According to transition-state theory on PBEsol with r²SCAN+rVV10's prefactor, an isolated Ta adatom on Mg(0001) (remark: the same calculation in r2SCAN+rVV10 missed its lab check on barriers; the prefactor is assumed, and may be tenfold off; only a scale, as the barrier is under 3 kT) has a rate per path of exchange with a surface atom (25 °C) of 1.1e+11 s⁻¹, a rate per path of exchange with a surface atom (100 °C) of 1.8e+11 s⁻¹, a rate per path of exchange with a surface atom (250 °C) of 3.2e+11 s⁻¹ and a rate per path of exchange with a surface atom (400 °C) of 4.3e+11 s⁻¹.
At the transition-state theory on RPBE with r²SCAN+rVV10's prefactor level, an adsorbed Ta monomer on Cu(100) stretched biaxially by 3% (remark: not checked against measurements; the adatom is metastable, as it's lower once it enters or rearranges the surface; functionals disagree on its spin; the prefactor is assumed, and may be tenfold off) shows a rate per path of exchange with a surface atom (25 °C) of 1e+10 s⁻¹, a rate per path of exchange with a surface atom (100 °C) of 3e+10 s⁻¹ and a rate per path of exchange with a surface atom (250 °C) of 1.1e+11 s⁻¹.
According to transition-state theory on PBEsol, a single Zr adatom on Pd(100) (remark: the same calculation in r2SCAN+rVV10 missed its lab check on barriers; the prefactor is assumed, and may be tenfold off) has a rate per path of exchange with a surface atom (25 °C) of 300 s⁻¹, a rate per path of exchange with a surface atom (100 °C) of 31000 s⁻¹, a rate per path of exchange with a surface atom (250 °C) of 6e+06 s⁻¹ and a rate per path of exchange with a surface atom (400 °C) of 1.1e+08 s⁻¹.
According to transition-state theory on PBEsol with r²SCAN+rVV10's prefactor, a single Pt adatom on Al(110) (remark: the same calculation in r2SCAN+rVV10 missed its lab check on barriers; the adatom is metastable, as it's lower once it enters or rearranges the surface; the prefactor is assumed, and may be tenfold off) has a rate per path of exchange with a surface atom (25 °C) of 14000 s⁻¹, a rate per path of exchange with a surface atom (100 °C) of 610000 s⁻¹, a rate per path of exchange with a surface atom (250 °C) of 4.5e+07 s⁻¹ and a rate per path of exchange with a surface atom (400 °C) of 4.9e+08 s⁻¹.
At the transition-state theory on RPBE level, an isolated Ti adatom on Fe(100) (remark: the same calculation in r2SCAN+rVV10 missed its lab check on barriers; a lower route may have been missed; functionals disagree on its spin; the prefactor is assumed, and may be tenfold off) shows a rate per path of exchange with a surface atom (25 °C) of 0.016 s⁻¹, a rate per path of exchange with a surface atom (100 °C) of 13 s⁻¹, a rate per path of exchange with a surface atom (250 °C) of 27000 s⁻¹ and a rate per path of exchange with a surface atom (400 °C) of 1.9e+06 s⁻¹.
At the transition-state theory on RPBE with r²SCAN+rVV10's prefactor level, an isolated W adatom on Ta(110) whose top layer contains Mo at a fraction of 1/4 (remark: not checked against measurements; the added element's arrangement is assumed; the prefactor is assumed, and may be tenfold off) shows a rate per path of exchange with a surface atom (25 °C) of 8.4e-20 s⁻¹, a rate per path of exchange with a surface atom (100 °C) of 1.7e-13 s⁻¹, a rate per path of exchange with a surface atom (250 °C) of 2.8e-06 s⁻¹ and a rate per path of exchange with a surface atom (400 °C) of 0.027 s⁻¹.
According to transition-state theory on PBEsol, Cu on Ru(0001)-supported pseudomorphic bilayer Ni (one adatom) (remark: not checked against measurements; the search for paths was incomplete; the adatom is metastable, as it's lower once it enters or rearranges the surface; a saddle lies slightly off the traced path; it's partly embedded in the top layer; the added element's arrangement is assumed; the prefactor is assumed, and may be tenfold off; only a scale, as the barrier is under 3 kT) has a rate per path of exchange with a surface atom (400 °C) of 3e+11 s⁻¹.
According to transition-state theory on PBEsol with r²SCAN+rVV10's prefactor, an isolated Si adatom on Ag(110) (remark: the same calculation in r2SCAN+rVV10 missed its lab check on barriers; the prefactor is assumed, and may be tenfold off) has a rate per path of exchange with a surface atom (25 °C) of 2.9e+07 s⁻¹, a rate per path of exchange with a surface atom (100 °C) of 3.1e+08 s⁻¹, a rate per path of exchange with a surface atom (250 °C) of 4.5e+09 s⁻¹ and a rate per path of exchange with a surface atom (400 °C) of 2e+10 s⁻¹.
According to transition-state theory on RPBE with r²SCAN+rVV10's prefactor, an isolated Ni adatom on Au(100) (remark: the same calculation in r2SCAN+rVV10 missed its lab check on barriers; the prefactor is assumed, and may be tenfold off; only a scale, as the barrier is under 3 kT) has a rate per path of exchange with a surface atom (250 °C) of 3.1e+11 s⁻¹ and a rate per path of exchange with a surface atom (400 °C) of 5.7e+11 s⁻¹.
At the transition-state theory on r²SCAN+rVV10 with RPBE's prefactor level, a single Al adatom on Ni(100) (remark: this method missed its lab check on barriers; the prefactor is assumed, and may be tenfold off) shows a rate per path of exchange with a surface atom (25 °C) of 3.2e-07 s⁻¹, a rate per path of exchange with a surface atom (100 °C) of 0.0025 s⁻¹, a rate per path of exchange with a surface atom (250 °C) of 67 s⁻¹ and a rate per path of exchange with a surface atom (400 °C) of 19000 s⁻¹.
At the transition-state theory on RPBE with PBEsol's prefactor level, an isolated Si adatom on Mo(100) (remark: the same calculation in r2SCAN+rVV10 missed its lab check on barriers; the prefactor is assumed, and may be tenfold off) shows a rate per path of exchange with a surface atom (25 °C) of 2.5e-18 s⁻¹, a rate per path of exchange with a surface atom (100 °C) of 3.4e-12 s⁻¹, a rate per path of exchange with a surface atom (250 °C) of 3.3e-05 s⁻¹ and a rate per path of exchange with a surface atom (400 °C) of 0.25 s⁻¹.
At the transition-state theory on r²SCAN+rVV10 level, an isolated Ni adatom on Rh(100) (remark: this method missed its lab check on barriers; the program warned about an electronic state; the prefactor is assumed, and may be tenfold off) shows a rate per path of exchange with a surface atom (25 °C) of 3.5e-10 s⁻¹, a rate per path of exchange with a surface atom (100 °C) of 9.4e-06 s⁻¹, a rate per path of exchange with a surface atom (250 °C) of 1.1 s⁻¹ and a rate per path of exchange with a surface atom (400 °C) of 670 s⁻¹.